Q: What does DFT-PBEsol give for In4GaAs2P3 [R3m]?
A: The lowest optical phonon at the zone centre (negative if imaginary) is 34.05 cm⁻¹ and the lattice thermal conductivity across the c axis at 300 K is 17.39 W/(m K).

Q: What does DFT-PBEsol give for tetragonal Ni$_2$PtSi$_2$ [#127]?
A: The lowest optical phonon at the zone centre (negative if imaginary) is 21.58 cm⁻¹, the resistivity from phonons at 300 K (in the basal plane) is 27.48 μΩ cm, the resistivity from phonons at 300 K (along c) is 34.80 μΩ cm, the electron-phonon coupling constant λ is 0.192 and the electrons' mean free path at 300 K is 13.25 nm.

Task: estimate the SevenNet-0 (machine-learned potential) result for monoclinic AlCa$_2$F$_8$ [#12] (sheared by +4.5% between the [100] and [010] axes).
Answer: lowest optical phonon at the zone centre (negative if imaginary) 73.13 cm⁻¹

Q: What does DFT-PBEsol give for rhombohedral Sr$_4$Te$_3$ [#166]?
A: The lowest optical phonon at the zone centre (negative if imaginary) is 38.36 cm⁻¹.

Q: What does MACE-MPA-0 (machine-learned potential) give for Sr2Au3Ge [R-3m]?
A: The lowest optical phonon at the zone centre (negative if imaginary) is 11.84 cm⁻¹.

Task: estimate the DFT-PBEsol result for BaH4O2BrCl [Cm].
Answer: lowest optical phonon at the zone centre (negative if imaginary) 27.16 cm⁻¹, mean electronic relative permittivity 2.276 and long-wavelength refractive index (mean over directions) 1.509

Task: estimate the DFT-HSE06 result for hexagonal Ca$_3$Na$_3$AsSb$_2$ [#189].
Answer: lowest optical phonon at the zone centre (negative if imaginary) 73.92 cm⁻¹

Task: estimate the HSE06+D3 result for AlS [P63/mmc].
Answer: lowest optical phonon at the zone centre (negative if imaginary) 17.87 cm⁻¹

Q: What does DFT-HSE06 give for cubic WNb$_3$ [#223] (sheared by +2.25% between the [001] and [110] axes)?
A: The lowest optical phonon at the zone centre (negative if imaginary) is 83.20 cm⁻¹.

Q: What does DFT-r2SCAN give for monoclinic Ge$_6$Se$_2$Te$_3$S [#5]?
A: The lowest optical phonon at the zone centre (negative if imaginary) is -75.31 cm⁻¹.

Q: What does rVV10 give for AlSiTe3 [C2/m]?
A: The lowest optical phonon at the zone centre (negative if imaginary) is 60.20 cm⁻¹.

Task: estimate the SevenNet-l3i5+D3(BJ) (machine-learned potential) result for tetragonal AgH$_2$N [#113].
Answer: lowest optical phonon at the zone centre (negative if imaginary) -115.7 cm⁻¹

Q: What does PET-OMAD-S+D3(BJ) (machine-learned potential) give for rhombohedral Ga$_5$InBAs$_7$ [#160] (uniaxial ε_[0001] = +3%, ε$_⊥$ = 0)?
A: The lowest optical phonon at the zone centre (negative if imaginary) is 28.13 cm⁻¹.

Q: What does DFT-PBEsol give for brookite (titanium dioxide) (sheared by +2.25% between the [100] and [001] axes)?
A: The lowest optical phonon at the zone centre (negative if imaginary) is 118.9 cm⁻¹.

When unstrained LiTaO3 (R3c) is measured, the thermal conductivity is 4.4 W/(m K) (298 K).
Q: What does DFT-PBEsol give for ferroelectric lithium tantalate (+3% strain applied along the [0001] axis)?
A: The lowest optical phonon at the zone centre (negative if imaginary) is 139.8 cm⁻¹, the mean lattice thermal conductivity at 300 K is 5.451 W/(m K), the lattice thermal conductivity across the c axis at 300 K is 4.767 W/(m K) and the mean lattice thermal conductivity at 300 K with a single isotope of each element is 5.459 W/(m K).

Task: estimate the rigid-ion Morse (force field) result for cubic Mg$_4$SiGeO$_8$ [#216].
Answer: lowest optical phonon at the zone centre (negative if imaginary) 214.6 cm⁻¹

Task: estimate the DFT-r2SCAN result for monoclinic ScLuN$_2$ [#12].
Answer: lowest optical phonon at the zone centre (negative if imaginary) 108.3 cm⁻¹

Task: estimate the DFT-r2SCAN result for monoclinic Ga$_2$Ag$_2$STe$_3$ [#5].
Answer: lowest optical phonon at the zone centre (negative if imaginary) 27.46 cm⁻¹

Task: estimate the DFT-HSE06 result for monoclinic ThRb$_2$Cl$_4$IBr [#8].
Answer: lowest optical phonon at the zone centre (negative if imaginary) 14.15 cm⁻¹

Q: What does DFT-r2SCAN give for monoclinic AlIn$_3$NAs$_3$ [#8]?
A: The lowest optical phonon at the zone centre (negative if imaginary) is 43.11 cm⁻¹.

Q: What does vdW-DF2 give for RbBrCl2 [R-3m]?
A: The lowest optical phonon at the zone centre (negative if imaginary) is 63.25 cm⁻¹.

Q: What does DFT-r2SCAN give for orthorhombic PdSe$_2$F [#20] (uniaxial ε_[100] = +3%, ε$_⊥$ = 0)?
A: The lowest optical phonon at the zone centre (negative if imaginary) is 62.98 cm⁻¹.

Q: What does r2SCAN+rVV10 give for TaWSe2Te2 [P3m1]?
A: The lowest optical phonon at the zone centre (negative if imaginary) is 19.20 cm⁻¹.

Task: estimate the DFT-r2SCAN result for CuAl2-type NiZr$_2$ (+0.75% strain applied along the [110] axis).
Answer: lowest optical phonon at the zone centre (negative if imaginary) 122.0 cm⁻¹